crystal  space group  system  method  remark  result
bare W(100) surface  -  one impact of a neutral 8 eV He atom, incident along the normal, on a line that passes 1.87 Å from W at the top and 0.60 Å from W 1.5 Å below the top, slab at 0 K, depths below the host's highest atom, negative above it  r2SCAN molecular dynamics  one trajectory, not a mean  increase in potential energy at t = 98.8 fs 0.46 eV
detachment of the cod ligand from RhO(cod)* on Rh(100), with cod staying adsorbed  -  cod: 1,5-cyclooctadiene  r2SCAN+rVV10//rev-vdW-DF2  this method puts whole depositions too far uphill  reaction energy E_rxn, non-interacting separate adsorbates 0.34 eV
the reaction Ti(N(CH3)2)4* → Ti(CH3NCH2)(N(CH3)2)3* + H* on Si-terminated C54-TiSi2(111) precovered with 5.5 I per nm²  -  1.82 nm² cell  optB88-vdW//rev-vdW-DF2  the same calculation in rev-vdW-DF2 missed its lab check on clean surfaces' barriers; the barrier may be too high, as the path starts above the reactants' lowest state  intrinsic activation energy of the surface step, from the adsorbed reactant 0.76 eV
dissociation of adsorbed CH3CH2OH into adsorbed CH3CHOH and H on PF3-precovered Mo(110) (3.6 PF3 per nm²)  -  1.12 nm² cell  harmonic transition-state theory on r2SCAN+rVV10//rev-vdW-DF2  the same calculation in rev-vdW-DF2 missed its lab check on clean surfaces' barriers  log10 kf(200 °C) in s⁻¹ 6.7; log10 kf(300 °C) in s⁻¹ 7.7; log10 kf(400 °C) in s⁻¹ 8.5; base-10 logarithm of the per-site reverse rate constant in s⁻¹ at 300 °C and unit coverages 1.7
O2 adsorbed on GaAs(100)-(2×2), ending in As dimers with one H each  -  coverage 0.78 per nm², intact  rev-vdW-DF2//r2SCAN+rVV10  not checked against measurements; a bond of the surface opens  energy of adsorption, negative when adsorption is favorable -1.32 eV
reaction Cu(P(CH3)3)(Cp)* → Cu(P(CH3)3)* + (Cp)* on Al-terminated θ-CuAl2(001) precovered with 15.9 Al per nm²  -  1.83 nm² cell  optB88-vdW//rev-vdW-DF2  the same calculation in rev-vdW-DF2 missed its lab check on clean surfaces' barriers; an adsorbed state may be short-lived; the saddle has no imaginary mode on a rigid slab; the saddle is mainly another motion than the bond's breaking  intrinsic activation energy of the surface step, from the adsorbed reactant 0.20 eV
amorphous In-Ga-Zn oxide (In:Ga:Zn = 2:3:1)  -  In atom (bonded to 6 O; 2.51 Å from the defect) at an O vacancy (charge 0; the missing O was bonded to 3 In; nearest metals In at 1.8 Å, In at 2.0 Å, In at 2.5 Å, Zn at 3.4 Å and Ga at 3.5 Å)  HSE06 on r2SCAN geometries  such values missed their lab check, which had only other elements; a learned potential made the glass  C_Q (e²qQ/h) of ¹¹⁵In 222 MHz
lone Ti adatom on 3% biaxially compressed Cu(111)  -  -  transition-state theory on r2SCAN+rVV10  not checked against measurements; only a scale, as the barrier is under 3 kT  adatom hop rate per path along the easy diffusion direction at 25 °C 1.4e+12 s⁻¹; adatom hop rate per path along the easy diffusion direction at 100 °C 1.5e+12 s⁻¹; adatom hop rate per path along the easy diffusion direction at 250 °C 1.5e+12 s⁻¹; adatom hop rate per path along the easy diffusion direction at 400 °C 1.6e+12 s⁻¹
W_4 adsorbed on TMS-functionalized α-cristobalite SiO2(101) (2.4 O-TMS and 2.4 OH groups per nm²)  -  -  r2SCAN+rVV10  this method missed its lab check; reactions weren't searched for, so a lower one may exist  energy of the surface-bond-breaking configuration relative to the lowest-energy intact configuration -3.52 eV
non-crystalline InGaZnO4  -  O atom (bonded to 1 In, 1 Ga and 1 Zn; 3.34 Å from the defect) at an O vacancy holding one H (charge -1; as H on metal; the missing O was bonded to 1 In, 1 Ga and 1 Zn; nearest metals Ga at 1.7 Å, Zn at 1.7 Å, In at 2.4 Å, Ga at 2.6 Å and In at 2.9 Å)  r²SCAN  not checked against measurements; a learned potential made the glass; it may ionize in a larger cell; metals trap two of the electrons, and in HSE06 such forms are almost never as stable as charge +1; without the cell's charged background, about 0.2 eV higher per unit of positive charge; with the core hole its sign may differ  initial-state O 1s core-level binding energy shift relative to the O average in the defect-free film -0.65 eV; O 1s binding energy shift without final-state effects, relative to the same atom in the absence of the defect -0.38 eV
isolated slab with 6 metal-atom layers built from bulk ferroelectric Pca21 Hf0.5Zr0.5O2 in the (100) orientation  -  polar axis c, Hf and Zr in alternate planes, 1×2 cell, bare, doped with 1 Ca for Hf and 1 O vacancy per 51 Å² cell, dopants in the middle layers  r2SCAN+rVV10  not checked against measurements; the doped film is only metastable  mean Δ bond vector, doped vs undoped, cation layer 1 from the face with the higher undoped vacuum level 0.31 Å; mean Δ bond vector, doped vs undoped, cation layer 2 from the face with the higher undoped vacuum level 0.37 Å; mean Δ bond vector, doped vs undoped, cation layer 3 from the face with the higher undoped vacuum level 0.35 Å; mean Δ bond vector, doped vs undoped, cation layer 4 from the face with the higher undoped vacuum level 0.10 Å; mean Δ bond vector, doped vs undoped, cation layer 5 from the face with the higher undoped vacuum level 0.04 Å; mean Δ bond vector, doped vs undoped, cation layer 6 from the face with the higher undoped vacuum level 0.02 Å
N-incorporated SiO2 on 4H-SiC(11-20)  -  C atom (bonded to 1 C at 1.65 Å and 3 Si at 1.92 to 1.94 Å; bonded to the added C; 3.8 Å into the 4H-SiC from the interface) at C on Si's site (charge 0; 3.7 Å into the 4H-SiC from the interface) in a stack  r2SCAN ΔSCF on HSE06 geometries  atoms' shifts narrowly missed their lab check; one small model of the interface  defect-induced shift in the C 1s binding energy of the same atom 0.65 eV
HfZrO4  Pc  F–Ti complex (FO–TiHf), polar orthorhombic phase, Hf and Zr in alternate (001) planes, charge +2, spin 1/2, on the O site with 1 Hf and 2 Zr at a mean 2.11 Å, about C1 symmetry, nucleus: O with 1 Ti at 1.88 Å, 1 Zr at 2.28 Å and 1 Hf at 2.53 Å, 2.22 Å from the atom with the most spin  r2SCAN on HSE06 geometries  -  eQV_zz/h at the ¹⁷O nucleus -5.35 MHz; atomic spin population (Voronoi partitioning) 0.395 electrons
amorphous In-Zn oxide (In:Zn = 5:1)  -  O atom (bonded to 3 In and 1 Zn; 3.93 Å from the defect) at an O vacancy with one H 2.3 Å away (charge -1; as H on metal; the missing O was bonded to 1 In and 2 Zn; the metals nearest to the vacant site are Zn at 1.5 Å, Zn at 1.6 Å, In at 1.8 Å, In at 3.0 Å and In at 3.7 Å)  r²SCAN  such values missed their lab check; a learned potential made the glass; it may ionize in a larger cell; metals trap two of the electrons, and in HSE06 such forms are almost never as stable as charge +1  nuclear quadrupole coupling constant C_Q of ¹⁷O 3.45 MHz; electric-field-gradient (EFG) asymmetry η 0.77
HCOO adsorbed on Ru(10-15) precovered with 8.9 CO per nm²  -  1.35 nm² cell  optB88-vdW//rev-vdW-DF2  the same calculation in rev-vdW-DF2 missed its lab check on clean surfaces; the search may have missed a lower arrangement of the layer  formation energy (gas-phase references: H2O, CH4, H2) 0.78 eV; weakening of adsorption relative to the clean surface (positive if weaker) 0.86 eV
a-InGaO (In:Ga = 1:1)  -  Ga atom (bonded to 5 O; 3.00 Å from the defect) at an O vacancy with one H 2.6 Å away (charge -1; as H on metal; the missing O was bonded to 2 In and 1 Ga; the metals nearest to the vacant site are Ga at 1.6 Å, In at 1.9 Å, In at 2.0 Å, Ga at 3.6 Å and In at 3.7 Å)  LAK on r2SCAN geometries  such values missed their lab check; a learned potential made the glass; metals trap two of the electrons, and in HSE06 such forms are almost never as stable as charge +1  gallium-71 quadrupolar coupling C_Q 10.7 MHz
bare Ag(111) surface  -  etch step CH3F(g) → CH3 (on 2 Ag) + F (on 3 Ag) (CH3F breaking its C-F bond), 1.15 nm² cell  r2SCAN+rVV10  -  ZPE(TS) − ZPE(adsorbed state) -0.15 eV; difference in zero-point vibrational energy between the transition state and the separated reactants -0.13 eV; zero-point correction to the adsorption energy before reaction 0.02 eV; ΔZPE of reaction (separated reactants → product) -0.10 eV
amorphous In-Ga oxide (In:Ga = 1:2)  -  Ga atom (with a share of the trapped electrons; neighbours O at 1.87, 1.92 and 1.95 Å; nearest metal Ga at 2.49 Å; 3.81 Å from the defect) at interstitial H (charge -1; as a hydroxyl; nearest metals Ga at 2.4 Å, In at 2.6 Å, Ga at 2.7 Å, Ga at 2.8 Å and Ga at 3.1 Å)  r2SCAN ΔSCF  not checked against measurements; a learned potential made the glass; metals trap two of the electrons, and in HSE06 such forms are almost never as stable as charge +1; includes a lasting rearrangement of the glass; without the cell's charged background, about 0.2 eV higher per unit of positive charge  Ga 2p core-level binding energy shift relative to the Ga average in the defect-free film -0.46 eV
Si(110) surface with all other surface sites capped by H  -  reaction SnH4(g) → SnH3* + H* (dissociative adsorption) at two top atoms that face each other across a trough (bare Si and bare Si), 1.25 nm² cell  r2SCAN+rVV10  -  r(Sn-Si), bond formed, in the product geometry 2.59 Å; r(H-Si), bond formed, in the product geometry 1.49 Å
B_i in an Ru(0001)/a-Al2O3/Ru(0001) stack  -  1.5 Å from the electrode's outer plane at interface 1, 10.5×10¹³ per cm²  r²SCAN  one site in one model  Bader electrons gained by the electrode from the defect 0.88; shortest interatomic distance from the B atom to a bonded neighbor, O 1.400 Å; Bader charge on B 1.50 e
uncoated AlN(10-10) substrate  -  ordered monolayer of the carboxylic acid C3H6O2 (R-COOH → RCOO* + H*, R = ethyl, H* on a surface anion), 2.59 molecules per nm², 2 per cell  BEEF-vdW on rev-vdW-DF2 geometries  not checked against measurements  SAM formation energy per molecule vs the unfunctionalized surface and gas-phase precursor (negative if exothermic) -4.43 eV
scission of surface-bound Hf(HF)NF into surface-bound HfNF and HF on the Hf/N termination of HfN(100)  -  -  rev-vdW-DF2  this method missed its lab check; freeing the products takes more than this barrier; a reactant or product has no intact minimum  intrinsic activation energy of the surface step, from the adsorbed reactant 0.36 eV
hydroxylated alpha-phase Al2O3 (0001) with 15.3 × 10¹⁴ bridging OH groups per cm²  -  C atom (in a molecule with no bond to the surface; bonded to 2 H, C and Ru; one of 2 alike) of intact adsorbed (2,4-dimethylpentadienyl)(ethylcyclopentadienyl)ruthenium, coverage 0.73 per nm²  HSE06 ΔSCF on r2SCAN+rVV10 geometries  its lab check passed, but had no case like this  C 1s binding energy (referenced to the vacuum level of the adsorbate-free surface, calibrated to one measured line) 288.03 eV
β-Si3N4(0001) (NH2: 6.0 nm⁻², NH: 6.0 nm⁻²)  -  band of the bend of NH bonded to two Si (the higher in wavenumber of 2 such; one mode per cell) at the reacting site after the step Ru(chd)(CO)3 → Ru(chd)(CO)2* + CO (chd = 1,3-cyclohexadiene), 1.5 nm² cell  r2SCAN+rVV10  the product may have lower forms  share of the assigned vibration in the band 74 %
amorphous HfO2 with 6.7 F per nm²  -  Si atom (bonded to N and 3 C; one of 2 alike) of intact adsorbed SiMe3(NHSiMe3), coverage 0.84 per nm²  HSE06 ΔSCF on r2SCAN+rVV10 geometries  not checked against measurements; one small patch, and a learned potential made the glass; the surface is metastable, as it has a lower form  ΔBE(Si 2p3/2) relative to Si bonded to N and 3 C in gas-phase SiMe3(NHSiMe3) 0.46 eV
reaction Ir(MeCp)(cod)* → Ir(cod)* + (MeCp)* on Ir(211) precovered with 1.1 (MeCp) per nm²  -  1.82 nm² cell, cod: 1,5-cyclooctadiene  harmonic transition-state theory on rev-vdW-DF2  this method missed its lab check on clean surfaces' barriers; may be too fast, as any rise to the separated fragments isn't counted  decadic logarithm of the reactive sticking coefficient at 300 °C in the absence of blocking by the layer 0.0
amorphous Ga2O3  -  O atom (bonded to 3 Ga at 1.83 to 1.91 Å), defect-free, quenched sample 8  r²SCAN  such values missed their lab check; a learned potential made the glass  nuclear quadrupole coupling constant C_Q of ¹⁷O 5.73 MHz; electric-field-gradient (EFG) asymmetry η 0.12
polar orthorhombic (Pca21) Hf0.5Zr0.5O2 with Zn on 3.12% of the cation sites and W on 3.12% of the cation sites  -  stress-free, one quasi-random Hf15Zr15ZnWO64 cell  r2SCAN+rVV10  not checked against measurements  bulk modulus K (VRH) 206 GPa; Hill-averaged shear modulus 108 GPa
4H-SiC  P6_3mc  Sc on the C site (ScC), 4H polytype, hexagonal (h) C site, charge +3, 2 unpaired electrons, Sc relaxed off the site, like an interstitial beside a vacancy, no free-carrier scattering, 1e20 defects/cm³, 300 K, relaxation-time approximation  r2SCAN + T-matrix and Boltzmann transport  this method missed its lab check on dopants that give free carriers; the defect's scattering is probably a little low; leaves out scattering by the defect's spin or reorientation  frequency below which phonons contribute 50% of κL 2.1 THz; phonon mean free path at 50% cumulative thermal conductivity 2300 nm
vapor-phase exchange reaction of Ta(CH3)3Cl2 with SiH3N(CH3)2 yielding Ta(N(CH3)2)(CH3)2Cl2 and SiH3CH3  -  -  transition-state theory with Eckart tunneling on PW6B95-D3(BJ)//ωB97X-D3(BJ)  not checked against measurements  log10 of the bimolecular rate constant in cm³/(molecule·s) at 100 °C (high-pressure limit) -28.1; log10 of the bimolecular rate constant in cm³/(molecule·s) at 200 °C (high-pressure limit) -25.9; log10 of the bimolecular rate constant in cm³/(molecule·s) at 300 °C (high-pressure limit) -24.3; log10 of the bimolecular rate constant in cm³/(molecule·s) at 400 °C (high-pressure limit) -23.2
hexagonal La2O3  P-3m1  Y on La's site next to interstitial H, charge -1, Cs symmetry, atom: the defect's H, with 6 O and 6 La as neighbours  r²SCAN  -  Einstein frequency along the stiffest axis (all other atoms fixed) 986 cm^-1; second-highest vibrational wavenumber from the single-atom partial Hessian (all other atoms frozen) 943 cm^-1; single-atom vibrational frequency in the softest direction with all other atoms frozen 703 cm^-1
zero-bias MIM junction of FE ZrO2(111) (Pca2_1) with Ru(0001) on both sides  -  6 cation planes thick, hcp Ru strained to fit the film, abrupt single-domain model, polarization counted from cubic fluorite, with 1/2 H added for each outermost cation at its top interface, polarized away from the top interface  TASK on r2SCAN+rVV10 geometries  the same calculation in HSE06 missed its lab check  Schottky barrier for electrons ΦBn (P away from the contact) 2.11 eV; Schottky barrier for electrons ΦBn (P toward the contact) 2.22 eV; p-type SBH (polarization away from the interface) 2.97 eV; p-type Schottky barrier with polarisation pointing towards the interface 2.86 eV